First-principles data

N_O defect in a-In-Ga-O (In/Ga = 1/1), O site with initial bond lengths O–Ga = 1.89, 1.92, 2.20 Å and O–In = 2.16 Å; DFT-HSE06 (remark: a learned potential made the glass; not checked against measurements, and a related check on crystals missed; a single hole may be bound too weakly; one site in one model; includes a lasting rearrangement of the glass); effective electron–electron correlation energy U: -0.35 eV